formula & symmetry & case & theory & remark & result \\
\hline
cadmium sulfide & P63mc & substitutional Na solute on the Cd site at the (0001) deformation fault (I2), in the q = -1 charge state & HSE06 on r²SCAN geometries & not checked against measurements & dopant segregation energy at the site closest to the fault plane, taken from the side of the polar fault with the lower dopant energy, negative values meaning segregation is favored 0.041 eV; minimum segregation energy over sites near the planar fault, for the side of the polar fault on which the defect has the lower energy, negative if bound to the fault 0.009 eV \\
Ge & Fd-3m & N on Ge's site at the extrinsic stacking fault on (111), charge +1 & PBEsol on rescaled r²SCAN geometries (VASP) & not checked against measurements & E_seg at the site nearest the fault plane, negative for binding -0.002 eV; minimum segregation energy among sites near the fault, negative if attractive -0.025 eV \\
copper & Fm-3m & Bi substituting for Cu at the unstable stacking fault for 1/6[11-2] slip on (111) & PBEsol on r²SCAN geometries & not checked against measurements & E_seg at the site nearest the fault plane, negative for binding -0.234 eV \\
silicon & Fd-3m & boron on a silicon site at a coherent twin boundary (CTB) on (111), in the q = -1 charge state & PBEsol on rescaled r²SCAN geometries (VASP) & not checked against measurements & E_seg at the site nearest the fault plane, negative for binding 0.045 eV; minimum segregation energy among sites near the fault, negative if attractive -0.003 eV \\
silicon carbide & P63mc & boron substituting for carbon at a (0001) quadruple Shockley-type stacking fault, (4,4) in Zhdanov notation,, 4H polytype, Zhdanov stacking sequence running towards the silicon face, in the -1 charge state & PBEsol on rescaled r²SCAN geometries (VASP) & not checked against measurements; uncertain by about 0.01 eV from the potential step across the fault & energy change on moving the guest from a bulk cubic site on its lower-energy side of the polar fault to the site nearest the fault plane (negative if bound) 0.198 eV; energy change on moving the guest from a bulk cubic site on its lower-energy side of the polar fault to the lowest-energy site near the fault (negative if bound) 0.134 eV \\
Ni/Si-terminated NiSi(111) with one Ni atom 0.5 Å below the surface replaced by Sb & - & cell edges b₀ < a₀ < c₀ & rev-vdW-DF2 & this method missed its lab check on pure metals; a host atom moved far off its site; metastable, as the impurity lies lower away from the site; reference state: metastable, as a structure with a displaced host atom lies over 1 eV lower & segregation energy relative to the equivalent site 4.0 Å below the surface (negative if this site is favored) -3.39 eV \\
gallium arsenide & F-43m & thallium on a gallium site at an antiphase domain boundary lying on (110), after in-plane rigid-body translation from the ideal configuration, in the 0 charge state & PBEsol on rescaled r²SCAN geometries (VASP) & not checked against measurements; the reference site may not be converged & E_seg at the site nearest the fault plane, negative for binding -0.166 eV \\
rhodium & Fm-3m & Zn substituting for Rh at the unstable stacking fault for 1/6[11-2] slip on (111) & r2SCAN & not checked against measurements & E_seg at the site nearest the fault plane, negative for binding -0.104 eV; Δγ per 1% of sites (dilute random solution estimate) -5.6 mJ/m² \\
Hf in place of one Si atom 0.6 Å below the Co/Si-terminated CoSi(100) surface & - & - & r²SCAN+rVV10 on rescaled rev-vdW-DF2 geometries & the same calculation in rev-vdW-DF2 missed its lab check on pure metals; the slab may have a lower magnetic state & segregation energy relative to the equivalent site 4.4 Å below the surface (negative if this site is favored) -0.94 eV \\
tungsten & Im-3m & In substituting for W at the unstable stacking fault for 1/2[11-1] slip on (112) & PBEsol on r²SCAN geometries & not checked against measurements & E_seg at the site nearest the fault plane, negative for binding -0.967 eV \\
cadmium telluride & F-43m & calcium on a cadmium site at a coherent twin boundary (CTB) on (111), ortho-twin, in the 0 charge state & r2SCAN & not checked against measurements & E_seg at the site nearest the fault plane, negative for binding -0.019 eV; minimum segregation energy among sites near the fault, negative if attractive -0.023 eV; Δγ per 1% of sites (dilute random solution estimate) -0.3 mJ/m² \\
indium nitride & P63mc & substitutional C solute on the N site at the (0001) deformation fault (I2), in the q = -1 charge state & HSE06 on r²SCAN geometries & not checked against measurements & dopant segregation energy at the site closest to the fault plane, taken from the side of the polar fault with the lower dopant energy, negative values meaning segregation is favored 0.060 eV; minimum segregation energy over sites near the planar fault, for the side of the polar fault on which the defect has the lower energy, negative if bound to the fault -0.022 eV \\